First-principles data

crystal & case & theory & remark & number of electrons the electrode gains from the defect, from Bader analysis & Bader effective charge of the Mg atom (negative = electrons gained) [e] \\
\hline
Mg on Hf's site in a stack of monoclinic HfO2(010) between TiN(001) electrodes with 3.7 more O per nm² & 3.2 Å from the electrode's outer plane at interface 1, in the monoclinic HfO2, at a site bonded to 6 O, 9.4×10¹³ per cm² & DFT (PBEsol) & one site in one model & -0.66 & 1.74 \\